Interstitial Mo in InAl3As4 (P-43m) (an ordered alloy) was studied in r²SCAN, where its Q$_{Bader}$(Mo), q = +3 equals 0.69 e, its Q$_{Bader}$(Mo), q = +2 equals 0.36 e, its Q$_{Bader}$(Mo), q = +1 equals 0.01 e and its Q$_{Bader}$(Mo), q = 0 equals -0.28 e.